Calculated properties

Crystal, Space group, experiment, Functional, Result
Pt5SiSb, "P4/mmm, No. 123", -, r²SCAN, theoretical density 16.55 g cm⁻³; energy above the lowest-energy combination of other phases 58 meV atom⁻¹; crystal binding energy relative to isolated atoms 5.53 eV atom⁻¹; N(E_F) 0.43 per eV per atom
Tb5GeSi2, "I4/mcm, No. 140", -, r²SCAN, theoretical density 7.86 g cm⁻³; energy above the lowest-energy combination of other phases 44 meV atom⁻¹; N(E_F) 0.90 per eV per atom
Li2Te, P63/mmc, "Li2Te (Fm-3m): cohesive energy = 2.97 eV per atom (heats of formation); Li2Te (fluorite, Fm-3m): density = 3.39 g/cm³ (X-ray)", r²SCAN, theoretical density 3.73 g cm⁻³; energy above the lowest-energy combination of other phases 114 meV atom⁻¹; crystal binding energy relative to isolated atoms 2.89 eV atom⁻¹
Zr2V2C3, "R-3m, No. 166", -, r²SCAN, theoretical density 6.20 g cm⁻³; energy above the lowest-energy combination of other phases 155 meV atom⁻¹; crystal binding energy relative to isolated atoms 6.89 eV atom⁻¹; N(E_F) 0.38 per eV per atom
Cu2BeSnSe4, I-4, -, r²SCAN, theoretical density 5.49 g cm⁻³; energy above the lowest-energy combination of other phases 19 meV atom⁻¹
AsTe3, "R-3m, No. 166", -, r2SCAN+rVV10, theoretical density 6.66 g cm⁻³; energy above the lowest-energy combination of other phases 97 meV atom⁻¹; crystal binding energy relative to isolated atoms 2.53 eV atom⁻¹; N(E_F) 0.52 per eV per atom
InAlO3, R3c, -, r²SCAN, theoretical density 6.20 g cm⁻³; energy above the lowest-energy combination of other phases 60 meV atom⁻¹; crystal binding energy relative to isolated atoms 5.42 eV atom⁻¹
Ag3SbSe2S2, "C2, No. 5", -, r2SCAN+rVV10, theoretical density 5.70 g cm⁻³; energy above the lowest-energy combination of other phases 42 meV atom⁻¹; crystal binding energy relative to isolated atoms 3.12 eV atom⁻¹
CdSiS3, Pc, -, r²SCAN, theoretical density 3.24 g cm⁻³; energy above the lowest-energy combination of other phases 70 meV atom⁻¹; crystal binding energy relative to isolated atoms 3.64 eV atom⁻¹
Ti5S8, "C2/m, No. 12", -, r²SCAN, theoretical density 3.49 g cm⁻³; energy above the lowest-energy combination of other phases 2 meV atom⁻¹; crystal binding energy relative to isolated atoms 5.23 eV atom⁻¹; N(E_F) 0.39 per eV per atom
AgGa2AsSe2, "I-4m2, No. 119", -, r2SCAN+rVV10, theoretical density 5.57 g cm⁻³; energy above the lowest-energy combination of other phases 24 meV atom⁻¹; crystal binding energy relative to isolated atoms 3.42 eV atom⁻¹
Ag2SnTeSe2, "Cc, No. 9", -, r2SCAN+rVV10, theoretical density 5.91 g cm⁻³; energy above the lowest-energy combination of other phases 47 meV atom⁻¹; crystal binding energy relative to isolated atoms 3.14 eV atom⁻¹
Fe5Al6, "Immm, No. 71", -, r²SCAN, theoretical density 5.02 g cm⁻³; energy above the lowest-energy combination of other phases 48 meV atom⁻¹; crystal binding energy relative to isolated atoms 4.28 eV atom⁻¹; N(E_F) 0.40 per eV per atom
rutile TaO2, -, "density = 10 g/cm³ (tetragonal, 298 K)", r²SCAN, theoretical density 10.06 g cm⁻³; energy above the lowest-energy combination of other phases 84 meV atom⁻¹; crystal binding energy relative to isolated atoms 7.35 eV atom⁻¹; N(E_F) 0.37 per eV per atom
Mg2RuH6, "Fm-3m, No. 225", -, r²SCAN, theoretical density 3.59 g cm⁻³; energy above the lowest-energy combination of other phases -94 meV atom⁻¹; crystal binding energy relative to isolated atoms 3.04 eV atom⁻¹
Ca(SH)2, Pnnm, -, r²SCAN, theoretical density 1.81 g cm⁻³; energy above the lowest-energy combination of other phases 17 meV atom⁻¹; crystal binding energy relative to isolated atoms 3.60 eV atom⁻¹